With HSE06 on r2SCAN geometries, we obtain for a Zn atom (with a share of the trapped electrons; neighbours O at 2.08 and 2.21 Å; H at 1.69 Å; nearest metal Ga at 2.52 Å; 1.36 Å from the defect) at an O vacancy holding one H (charge -1; as H on metal; the missing O was bonded to 1 Ga and 2 Zn; nearest metals Zn at 1.4 Å, Ga at 1.6 Å, Zn at 2.3 Å, Zn at 3.2 Å and Zn at 3.3 Å) in amorphous Ga-Zn mixed oxide with a molar Ga-to-Zn ratio of 1:2 (remark: such values missed their lab check; a learned potential made the glass; metals trap two of the electrons, and in HSE06 such forms are almost never as stable as charge +1) a ⁶⁷Zn quadrupole coupling constant (C_Q) of 25.6 MHz and a quadrupolar asymmetry of 0.71. With r2SCAN+rVV10, we obtain for polar orthorhombic (Pca21) HfO2 with Ho on 12.5% of the cation sites and compensating vacancies on 3.12% of the O sites (stress-free, one quasi-random Hf28Ho4O62 cell, uniform polarization reversal with oxygen crossing the cation planes, through Pbcm) (remark: not checked against measurements) a ΔEsw (switching barrier) of 181.5 meV per formula unit, a total energy change on polarization reversal with the dopant configuration frozen of 22.8 meV per formula unit and a spontaneous polarization Ps (half the switched charge along c) of 70.0 μC/cm2. With ωB97M-V/SMD//B3LYP-D4, we obtain for the aqueous oxidation of the Si-Si bond of Si(OH)3-Si(GeH3)3 (a cluster model of SiGe) by HO2⁻ (3 further explicit waters, etchant at 1 mol/L, multistep oxidation) (remark: this method missed its lab check) a Gibbs energy of activation at 25 °C taken as the largest increase from the reactants or any preceding minimum of 41.8 kJ/mol, a base-10 logarithm of the per-bond Eyring rate in s⁻¹ at 25 °C and an etchant concentration of 1 mol L⁻¹ of 5.5 and a decimal logarithm of the second-order Eyring rate coefficient per bond in dm³ mol⁻¹ s⁻¹ at 25 °C and infinite dilution of 8.7. With DD-PBE0 on HSE06 geometries, we obtain for Pd on Ga's site in zinc-blende GaAs (space group F-43m) (charge 0, spin 3/2, about Td symmetry, nucleus: As with 3 Ga at 2.45 Å and 1 Pd at 2.46 Å, 2.46 Å from the atom with the most spin, mean of 4 alike) (remark: the ground state is unsure; the isotropic part lacks core polarization) an isotropic part of the ⁷⁵As hyperfine interaction of 60.8 MHz and an axial component T of the As-75 hyperfine tensor (A∥ = a_iso + 2T) of 24.5 MHz.